Simulation summary

Ba8Pd5Au (space group I-4); r2SCAN meta-GGA; Ba–Pd nearest-neighbor distance: 3.16 Å; Ba–Au nearest-neighbor distance: 3.27 Å
LaNiZr2N4 (space group Cmcm); r2SCAN meta-GGA; Ni–N nearest-neighbor distance: 1.95 Å; Zr–N nearest-neighbor distance: 2.15 Å; La–N nearest-neighbor distance: 2.46 Å
InHf4S8 (space group R-3m, No. 166); r2SCAN+rVV10; Hf–S nearest-neighbor distance: 2.54 Å; In–S nearest-neighbor distance: 3.03 Å
RbLiTeCl6 (space group P312, No. 149); r2SCAN+rVV10; Li–Cl nearest-neighbor distance: 2.55 Å; Te–Cl nearest-neighbor distance: 2.55 Å; Rb–Cl nearest-neighbor distance: 3.24 Å
CuC4ONH7Cl (space group C2/m, No. 12); r2SCAN+rVV10; H–C nearest-neighbor distance: 1.09 Å; C–O nearest-neighbor distance: 1.14 Å; N–C nearest-neighbor distance: 1.47 Å; Cu–C nearest-neighbor distance: 1.78 Å; Cu–Cl nearest-neighbor distance: 2.36 Å
Na5GeAs3 (space group P21/c); r2SCAN meta-GGA; Ge–As nearest-neighbor distance: 2.44 Å; Na–As nearest-neighbor distance: 2.92 Å
HgInF (space group P4/nmm, No. 129); r2SCAN meta-GGA; In–F nearest-neighbor distance: 2.43 Å; nearest-neighbour Hg–Hg distance: 3.34 Å
HfCuIn (space group Cmcm); r2SCAN meta-GGA; Hf–Cu nearest-neighbor distance: 2.74 Å; Cu–In nearest-neighbor distance: 2.75 Å
Ir5PtAl6 (space group Cmmm, No. 65); r2SCAN meta-GGA; Ir–Al nearest-neighbor distance: 2.58 Å; Pt–Al nearest-neighbor distance: 2.63 Å
W2Mo5 (space group C2/m); r2SCAN meta-GGA; nearest-neighbour Mo–Mo distance: 2.73 Å; W–Mo nearest-neighbor distance: 2.73 Å
TaCoAu (space group I4mm, No. 107); r2SCAN meta-GGA; Ta–Co nearest-neighbor distance: 2.61 Å; Ta–Au nearest-neighbor distance: 2.72 Å
YAlH6 (space group R-3m, No. 166); r2SCAN meta-GGA; Al–H nearest-neighbor distance: 1.71 Å; Y–H nearest-neighbor distance: 2.29 Å
BaSrPd4In2 (space group P-6m2, No. 187); r2SCAN meta-GGA; Pd–In nearest-neighbor distance: 2.72 Å; Sr–Pd nearest-neighbor distance: 3.06 Å; Ba–Pd nearest-neighbor distance: 3.25 Å
BaPd(PO4)2 (space group C2/m, No. 12); r2SCAN meta-GGA; P–O nearest-neighbor distance: 1.51 Å; Pd–O nearest-neighbor distance: 1.96 Å; Ba–O nearest-neighbor distance: 2.77 Å
MoCo2Ir (space group Cmcm); r2SCAN meta-GGA; Mo–Co nearest-neighbor distance: 2.53 Å; Co–Ir nearest-neighbor distance: 2.55 Å
Ti2AuZn3 (space group Fmmm, No. 69); r2SCAN meta-GGA; nearest-neighbour Zn–Zn distance: 2.44 Å; Au–Zn nearest-neighbor distance: 2.55 Å; nearest-neighbour Ti–Ti distance: 2.83 Å
SrSnP (space group P4/nmm, No. 129); r2SCAN+rVV10; Sn–P nearest-neighbor distance: 2.46 Å; Sr–P nearest-neighbor distance: 3.05 Å
CoAl12 (space group Im-3, No. 204); r2SCAN meta-GGA; Co–Al nearest-neighbor distance: 2.66 Å
BaNiSn2 (space group Cmcm, No. 63); r2SCAN meta-GGA; Ni–Sn nearest-neighbor distance: 2.58 Å; Ba–Sn nearest-neighbor distance: 3.54 Å
Rh2CrGa (space group I4/mmm, No. 139); r2SCAN meta-GGA; Rh–Cr nearest-neighbor distance: 2.61 Å; Rh–Ga nearest-neighbor distance: 2.61 Å
TiC2N6H12F6 (space group C2/m, No. 12); r2SCAN+rVV10; N–H nearest-neighbor distance: 1.01 Å; C–N nearest-neighbor distance: 1.33 Å; H–F nearest-neighbor distance: 1.84 Å; Ti–F nearest-neighbor distance: 1.87 Å
LiUVO6 (space group P-1, No. 2); r2SCAN meta-GGA; V–O nearest-neighbor distance: 1.69 Å; U–O nearest-neighbor distance: 1.81 Å; Li–O nearest-neighbor distance: 1.95 Å
Cs2Rb3NpO6 (space group C2/m, No. 12); r2SCAN meta-GGA; Np–O nearest-neighbor distance: 2.03 Å; Rb–O nearest-neighbor distance: 2.78 Å; Cs–O nearest-neighbor distance: 3.00 Å
FeCo6Ga5 (space group Cmmm, No. 65); r2SCAN meta-GGA; Co–Ga nearest-neighbor distance: 2.45 Å; Fe–Co nearest-neighbor distance: 2.47 Å